Calculated properties

Task: estimate the DFT-r2SCAN result for Pt on Ta's site in amorphous TaB2 (mean over sites) (remark: not checked against measurements; a learned potential made the glass; sites were chosen for an easy hop of the host's atom).
Answer: barrier to hop into a neighbouring Ta vacancy 0.59 eV

Task: estimate the optB88-vdW//rev-vdW-DF2 result for HCOO adsorbed on the (0001) surface of ruthenium precovered with 1.3 dmbd per nm² (1.59 nm² cell, dmbd: 2,3-dimethylbutadiene) (remark: the same calculation in rev-vdW-DF2 missed its lab check on clean surfaces; the clean surface's cell may differ in width).
Answer: change in adsorption energy from the clean surface (positive if weaker) -0.11 eV

Q: What does DFT-r2SCAN give for Sc at the coincidence interface of Cu(111) with bcc Ta(110) (one solute atom per 0.78 nm², matched at 14:10 surface cells, rotated by 10.2°, Ta strained by 3.1% and -2.7%) (remark: this method missed its lab check; an idealized interface, with no sites tried inside the Ta; the conductor would break within itself first)?
A: The Rice-Wang change in the work of separation per solute atom (negative if embrittling) (solute on the Ta fracture surface) is 0.29 eV and the change in the work of separation per area (solute on the Ta fracture surface) is 0.06 J/m².

Task: estimate the rev-vdW-DF2//r2SCAN+rVV10 result for the reaction Si2Cl6 → SiCl3* + SiCl3* (dissociative adsorption; SiCl3 = trichlorosilyl) on bare monoclinic HfO2(-111) (1.31 nm² cell) (remark: not checked against measurements).
Answer: reaction energy (from the separated reactants to the product) 0.25 eV and reaction energy (from the separated reactants to the product, at the best site found) -2.70 eV

Task: estimate the r2SCAN ΔSCF on r2SCAN+rVV10 geometries result for a C atom (in C3NiO3; bonded to O and Ni; one of 3 alike) of the adsorbed product of the step Ni(CO)4 → Ni(CO)3* + CO on (101) surface of α-cristobalite SiO2 with a single-silanol density of 4.9 nm⁻² (adsorption density 0.61 nm⁻²) (remark: not checked against measurements; the product may have lower forms; less sure, as electrons probably drifted into a level that the hole pulls down).
Answer: core-level C 1s binding-energy shift (relative to C bonded to O and Ni in gaseous Ni(CO)4) -1.12 eV and final-state (screening) part of the C 1s shift (relative to C bonded to O and Ni in gaseous Ni(CO)4) -0.76 eV

Task: estimate the r2SCAN on HSE06 geometries result for the (As_N–Sc_Ga) defect complex in α-GaN (charge +2, spin 1, about Cs symmetry, nucleus: As with 3 Ga at 2.39 to 2.41 Å and 1 Sc at 2.52 Å, part of the defect and with the most spin).
Answer: quadrupole coupling eQVzz/h of ⁷⁵As -234 MHz and net spin on the atom (in its Voronoi cell) 0.694 electrons

Q: What does rev-vdW-DF2 give for the reaction Ni(CO)* → Ni* + CO* on Ni-terminated δ-Ni2Si(100) (axes b < a < c) precovered with 15.3 Si per nm² (1.05 nm² surface supercell) (remark: this method puts whole depositions too far uphill; the surface itself rearranges)?
A: The reaction energy (each species adsorbed separately) is 0.64 eV.

Q: What does transition-state theory with Eckart tunneling on CCSD(T)//ωB97X-D3(BJ) give for the homogeneous gas-phase silylation step GeH4 + SiHCl3 → GeH3SiCl3 + H2 (remark: not checked against measurements; its basis overbinds saddles with such heavy atoms, so the barrier is probably too low)?
A: The log10 of the rate constant in cm³ molecule⁻¹ s⁻¹ (100 °C, high-pressure limit) is -52.8, the log10 of the rate constant in cm³ molecule⁻¹ s⁻¹ (200 °C, high-pressure limit) is -44.6, the log10 of the rate constant in cm³ molecule⁻¹ s⁻¹ (300 °C, high-pressure limit) is -39.1 and the log10 of the rate constant in cm³ molecule⁻¹ s⁻¹ (400 °C, high-pressure limit) is -35.2.

Q: What does DFT-r2SCAN give for an O vacancy with added H and F near the a-SiO2/a-InGaZnO4 interface (d_int = 1.6 Å (in a-SiO2, from interface #1)) (remark: one site in one model; includes a wider rearrangement of the stack; not checked against measurements)?
A: The passivation reaction energy (negative if exothermic) exchanging atoms with H2 molecules and F2 molecules (Fermi level at mid-gap of amorphous InGaZnO4) is -5.60 eV and the passivation reaction energy (negative if exothermic) from HF (Fermi level at mid-gap of amorphous InGaZnO4) is -2.79 eV.

Task: estimate the LAK on r2SCAN geometries result for an O atom (bonded to 2 In and 2 Zn at 1.96 to 2.20 Å) in amorphous 2:1:2 indium-gallium-zinc oxide (pristine, quenched model 5) (remark: such values missed their lab check; a learned potential made the glass).
Answer: quadrupole coupling C_Q of ¹⁷O -2.20 MHz

Q: What does r2SCAN+rVV10 on rescaled r2SCAN geometries give for diffusion of interstitial S in TaN in P-62m (in its equilibrium configuration S kicks out a host N atom and occupies its site) (remark: not checked against measurements; the small cell strains the interstitial, raising its energy; the small cell strains the saddle, raising its energy; a lower path may have been missed)?
A: The migration barrier for diffusion along [001] (without zero-point energy) is 4.70 eV and the migration barrier for diffusion along [001] (with zero-point energy from r2SCAN) is 4.68 eV.

Q: What does HISS give for the V_O + 2H defect close to the β-Ga2O3(-201)/amorphous SiO2 interface (β-Ga2O3, 1.0 Å from interface 1) (remark: one site in one model; the passivant doesn't stay bonded at the defect; a nearby site is lower; a lower state of another sort isn't counted; includes a wider rearrangement of the stack; its depth differs with its charge; not checked against measurements)?
A: The binding energy (positive if bound) relative to 2 free H atoms (Fermi level at the VBM of β-Ga2O3) is 12.42 eV.

Q: What does optB88-vdW on rev-vdW-DF2 geometries give for an ordered monolayer of the phosphonic acid C8H19O3P (R-PO(OH)2 → RPO3H* + H*, R = octyl, H* on a surface anion) on pristine (110) face of RuO2 (molecular coverage 5.1 nm⁻², 2 per periodic cell) (remark: this kind of calculation missed its lab check; r2SCAN+rVV10's magnetism here may be an artefact; such changes were mostly too negative; noisy by about 0.05 eV; not every molecule is bonded to the surface; protons moved, so the layer isn't quite the equation's product; without spin, though the layer may be magnetic)?
A: The change in work function on coating is -0.68 eV.

Task: estimate the ωB97M-V/SMD//B3LYP-D4 with no outer waters result for the aqueous conversion of [Cu(C5H10NO2S)(H2O)2] (distorted tetrahedral, singlet, ligand bound by 1 amine N and 1 thioether S) to [Cu(C5H10NO2S)(H2O)] (tetrahedral, singlet, ligand bound by 1 amine N, 1 carboxyl O and 1 thioether S) (balanced by liquid water; ligand, in any protonation state: L-methioninate) (remark: not checked against measurements).
Answer: standard Gibbs energy change at 25 °C -10.3 kJ/mol

Task: estimate the r2SCAN+rVV10 result for a shorted metal-ferroelectric-metal structure of Pca2_1 Hf0.5Zr0.5O2(001) with W(110) as top and bottom electrodes (8 cation planes thick, ordered alloy, bcc W strained to fit the film, abrupt single-domain model, polarization counted from cubic fluorite, with Ti in place of the metal of the electrode's first plane at its top interface, polarized toward the top interface, planes counted from the interface that the polarization points away from) (remark: not checked against measurements).
Answer: mean cation Bader charge in cation plane 7 2.63 e and mean cation Bader charge in cation plane 8 1.89 e

Q: What does LAK on r2SCAN geometries give for a Zn atom (bonded to 4 O at 1.90 to 2.09 Å) in amorphous 2:1:3 indium-gallium-zinc oxide (pristine, quenched model 5) (remark: such values missed their lab check; a learned potential made the glass)?
A: The quadrupole coupling C_Q of ⁶⁷Zn is 25.6 MHz.

Task: estimate the r2SCAN+rVV10 result for La_Cd in ordered Mg0.75Cd0.25Te in P-43m (atomically ordered alloy).
Answer: unpaired electrons (charge +1) 0.0 and unpaired electrons (charge 0) 1

Q: What does r2SCAN+rVV10//rev-vdW-DF2 give for the reaction ScCp2Cl* → ScCp2* + Cl* on Al/Sc-terminated Al3Sc(111) precovered with 6.9 Cl per nm² (2.03 nm² surface supercell) (remark: the same calculation in rev-vdW-DF2 missed its lab check on clean surfaces' barriers; the barrier may be too high, as the path starts above the reactants' lowest state)?
A: The energy of the transition state less that on the clean surface, both relative to the gas is 0.73 eV.

Q: What does ωB97X-D3(BJ) give for the transition state of the gas-phase reaction MoH2Cp2 + Si(NH2)(OSiH3)3 → MoH(NHSi(OSiH3)3)Cp2 + H2 (singlet path; second reactant: a molecular model of an amino group on oxide; surface modeled: silicon oxynitride)?
A: The H-H distance (forming bond) is 0.98 Å and the H-H Mayer bond order (forming bond) is 0.48.

Task: estimate the DFT-r2SCAN result for a Zn atom (bonded to 5 O; to 4 O without the defect; 3.77 Å from the defect) at interstitial H (charge -1; as a hydroxyl; nearest metals Ga at 2.3 Å, Zn at 2.6 Å, In at 2.7 Å, Ga at 2.7 Å and Ga at 3.0 Å) in amorphous In-Ga-Zn oxide (In:Ga:Zn = 3:2:1) (remark: not checked against measurements; a learned potential made the glass; it may ionize in a larger cell; metals trap two of the electrons, and in HSE06 such forms are almost never as stable as charge +1; without the cell's charged background, about 0.2 eV higher per unit of positive charge; with the core hole its sign may differ).
Answer: initial-state Zn 1s binding-energy shift (relative to its element's mean in the defect-free film) -0.14 eV and initial-state Zn 1s binding-energy shift (relative to the same atom without the defect) -0.36 eV

Task: estimate the DFT-r2SCAN result for interstitial He in MoN in Pnma (under 1 bar of He, if no compound forms) (remark: not checked against measurements; the defect's cell may have distorted, which slightly raises its energy).
Answer: log10 of the solubility in He atoms per host atom (100 °C) -64.8, log10 of the solubility in He atoms per host atom (400 °C) -39.0 and log10 of the solubility in He atoms per host atom (800 °C) -27.1

Task: estimate the r2SCAN on HSE06 geometries result for S on As's site next to a vacancy of Ga in zinc-blende GaAs in F-43m (charge -1, spin 1/2, about Cs symmetry, nucleus: Ga with 4 As at 2.43 to 2.48 Å, 2.43 Å from the atom with the most spin, mean of 2 alike) (remark: rough, as it's sensitive to the k-mesh; the isotropic part lacks core polarization; in a test radical the isotropic part was over 25% off the all-electron value).
Answer: isotropic ⁶⁹Ga hyperfine coupling a -24.9 MHz and axial ⁶⁹Ga hyperfine coupling b (A∥ = a + 2b) 1.89 MHz

Task: estimate the r2SCAN on HSE06 geometries result for the (F_O–Ti_Hf) defect complex in ordered Hf0.5Zr0.5O2 in Pc (polar orthorhombic phase, Hf and Zr in alternate (001) planes, charge -1, spin 1, on the O site with 2 Hf and 1 Zr at a mean 2.11 Å, about C1 symmetry, nucleus: Ti with 6 O at 2.16 to 2.40 Å and 1 F at 2.19 Å, part of the defect and with the most spin).
Answer: net spin on the atom (in its Voronoi cell) 1.556 electrons

Task: estimate the HSE06 ΔSCF on r2SCAN geometries result for an In atom (neighbours O at 1.99, 2.06, 2.09, 2.22 and 2.52 Å; nearest metal Ga at 2.99 Å; 2.46 Å from the defect) at an O vacancy (charge +2; the missing O was bonded to 4 In; nearest metals In at 2.3 Å, In at 2.4 Å, In at 2.5 Å, In at 2.8 Å and In at 3.0 Å) in a-InGaO (In:Ga = 2:1) (remark: not checked against measurements; a learned potential made the glass; without the cell's charged background, about 0.2 eV higher per unit of positive charge).
Answer: core-level In 3d binding-energy shift (relative to its element's mean in the defect-free film) 0.59 eV